Formula  Symmetry  Theory  Ir 5d partial density of states at the Fermi level per eV per Ir atom  Sb 5s partial density of states at the Fermi level per eV per Sb atom  Sb 5p partial density of states at the Fermi level per eV per Sb atom
orthorhombic IrSb2  Pnnm  r2SCAN meta-GGA  0.31  0.018  0.27